crystal  case  theory  remark  result
amorphous In-Ga-Zn-O (In:Ga:Zn = 3:1:2)  nearest metal to an H on metal at interstitial H (charge -1)  LAK ΔSCF on r2SCAN geometries  not checked against measurements; a learned potential made the glass; some sites include a lasting rearrangement of the glass; most sites probably have a lower form  scatter (1σ) of the core-level In 3d binding-energy shift (over 8 sites where that is In) 0.22 eV
amorphous InGaZnO4  nearest metal to an H on metal at an O vacancy holding two H (charge +2)  HSE06 ΔSCF on r2SCAN geometries  not checked against measurements; a learned potential made the glass; some sites aren't minima in HSE06  scatter (1σ) of the core-level In 3d binding-energy shift (over 4 sites where that is In) 0.27 eV
amorphous In-Ga-Zn-O (In:Ga:Zn = 5:1:6)  metal with a share of the trapped electrons at interstitial H (charge -1; with two electrons trapped on metals)  LAK ΔSCF on r2SCAN geometries  not checked against measurements; a learned potential made the glass; most sites may ionize in a larger cell; some sites aren't minima in HSE06; most sites include a lasting rearrangement of the glass; most sites are probably less stable than at charge +1  scatter (1σ) of the core-level In 3d binding-energy shift (over 17 sites where that is In) 0.18 eV; scatter (1σ) of the core-level Zn 2p binding-energy shift (over 7 sites where that is Zn) 0.33 eV
amorphous In-Ga-Zn-O (In:Ga:Zn = 3:2:1)  metal atom (of those within 4 Å) whose 1s level changes most at an O vacancy (charge +2)  LAK ΔSCF on r2SCAN geometries  not checked against measurements; a learned potential made the glass  scatter (1σ) of the core-level In 3d binding-energy shift (over 4 sites where that is In) 0.19 eV
amorphous In2O3  nearest metal to an H on metal at interstitial H (charge -1)  LAK ΔSCF on r2SCAN geometries  not checked against measurements; a learned potential made the glass; some sites include a lasting rearrangement of the glass; most sites probably have a lower form  scatter (1σ) of the core-level In 3d binding-energy shift (over 16 sites where that is In) 0.20 eV
amorphous In-Ga-Zn-O (In:Ga:Zn = 1:3:2)  metal with a share of the trapped electrons at interstitial H (charge -1; with two electrons trapped on metals)  LAK ΔSCF on r2SCAN geometries  not checked against measurements; a learned potential made the glass; some sites may ionize in a larger cell; some sites include a lasting rearrangement of the glass; most sites are probably less stable than at charge +1  scatter (1σ) of the core-level In 3d binding-energy shift (over 14 sites where that is In) 0.23 eV
amorphous oxide of In and Zn in the atomic ratio 2:1  metal atom (of those within 4 Å) whose 1s level changes most at an O vacancy (charge +2)  r2SCAN ΔSCF  not checked against measurements; a learned potential made the glass; some sites include a lasting rearrangement of the glass  scatter (1σ) of the core-level In 3d binding-energy shift (over 5 sites where that is In) 0.11 eV
amorphous In-Ga-Zn oxide (In:Ga:Zn = 4:1:1)  metal atom (of those within 4 Å) whose 1s level changes most at an O vacancy (charge +2)  r2SCAN ΔSCF  not checked against measurements; a learned potential made the glass; most sites include a lasting rearrangement of the glass  scatter (1σ) of the core-level In 3d binding-energy shift (over 13 sites where that is In) 0.40 eV